Computed values

With r2SCAN meta-GGA, we obtain for SrZn2O3 in Pnma a magnetic moment of 0.0 μB per atom.
With r2SCAN meta-GGA, we obtain for ordered Mg0.5Hg0.25Zn0.25Te in I-42m a magnetic moment of 0.0 μB per atom.
With r2SCAN meta-GGA, we obtain for Ca2Co2Br in P6_3/mmc (remark: the magnetic order is undecided) a magnetic moment of 0.5 μB per atom.
Calculations on InSb15Br48 in Cm with HSE06+D3 yield a magnetic moment of 0.0 μB per atom.
Calculations on CuScSnS3 in Cmc2_1 with r2SCAN meta-GGA yield a magnetic moment of 0.0 μB per atom.
With r2SCAN meta-GGA, we obtain for andalusite (Al2SiO5) a magnetic moment of 0.0 μB per atom.
Calculations on Fe2Ge3 in R-3c with r2SCAN meta-GGA yield a magnetic moment of 0.0 μB per atom.
Calculations on ZnZrN2 in Pna21 with r²SCAN+rVV10 yield a magnetic moment of 0.0 μB per atom.